crystal & space group & system & method & remark & strain perpendicular to the (0001) plane [%] \\
\hline
MoWS2Se2 & P-6m2, No. 187 & under biaxial strain of -4.5% in the (0001) plane & PBE+D3(BJ) & - & 1.705 \\
InGaSSe & P3m1 & +1.5% biaxial strain in the (0001) plane & PBE+D3(BJ) & - & -0.880 \\
WSnS4 & P-6m2 & +1.2% biaxial strain in the (0001) plane & PBE+D3(BJ) & - & -0.420 \\
WNbSe3Te & P3m1, No. 156 & under biaxial strain of -3% in the (0001) plane & PBE+D3(BJ) & - & 1.810 \\
AlIn2SbAs2 & P3m1, No. 156 & under biaxial strain of +1.6% in the (0001) plane & GGA-PBEsol & - & -0.945 \\
Hg-In compound HgIn & R-3m, No. 166 & under biaxial strain of -2.4% in the (0001) plane & r²SCAN & doubtful: the k-mesh, or the interpolation on it, may be too coarse & 1.882 \\
wurtzite CdS & P6_3mc, No. 186 & under biaxial strain of +0.75% in the (0001) plane & GGA-PBE & - & -0.673 \\
AuAlAsI & R3m & +0.8% biaxial strain in the (0001) plane & GGA-PBE & - & -0.532 \\
Zn2GaIn3O8 & R-3m & -1.2% biaxial strain in the (0001) plane & r²SCAN & - & 0.962 \\
LuCoMnO4 (lutetium cobalt manganese oxide) & R3m, No. 160 & under biaxial strain of -4.5% in the (0001) plane & GGA-PBE & - & 4.529 \\
Sc2InN3 (scandium indium nitride) & P-3m1, No. 164 & under biaxial strain of +1.2% in the (0001) plane & GGA-PBE & - & -0.586 \\
V4InC3 (vanadium indium carbide) & P6_3/mmc, No. 194 & under biaxial strain of +1.5% in the (0001) plane & GGA-PBE & - & -0.879 \\
CdZnO2 & P3m1 & -1.5% biaxial strain in the (0001) plane & r²SCAN & - & 1.433 \\
wurtzite ZnO & P63mc & +1.5% biaxial strain in the (0001) plane & GGA-PBEsol & - & -1.590 \\
InGaO3 (indium gallium oxide) & R-3, No. 148 & under biaxial strain of -1.6% in the (0001) plane & GGA-PBEsol & - & 1.458 \\
BaMnO3 (barium manganese oxide) & R3m, No. 160 & under biaxial strain of +3% in the (0001) plane & r²SCAN & - & -1.055 \\
Ta3NbV2N6 (tantalum niobium vanadium nitride) & P321, No. 150 & under biaxial strain of +0.8% in the (0001) plane & GGA-PBEsol & - & -0.355 \\
PtCuAl3 & P3m1 & -1% biaxial strain in the (0001) plane & GGA-PBE & - & 0.540 \\
In4TeSeS2 & P3m1, No. 156 & under biaxial strain of +0.5% in the (0001) plane & PBE+D3(BJ) & - & -0.366 \\
Co3Ti3GeSi2 & P-62m, No. 189 & under biaxial strain of +0.8% in the (0001) plane & GGA-PBE & - & -0.762 \\
Al2AsSb & R3m & +1% biaxial strain in the (0001) plane & GGA-PBEsol & - & -0.543 \\
Hf2Ti3N5 (hafnium titanium nitride) & R-3m, No. 166 & under biaxial strain of +1% in the (0001) plane & GGA-PBE & - & -0.753 \\
Pd-Co compound PdCo3 & R-3m, No. 166 & under biaxial strain of -1.5% in the (0001) plane & GGA-PBE & - & 1.030 \\
Cr4GaAlC2 (chromium gallium aluminum carbide) & P-6m2, No. 187 & under biaxial strain of -0.5% in the (0001) plane & GGA-PBE & - & 0.334 \\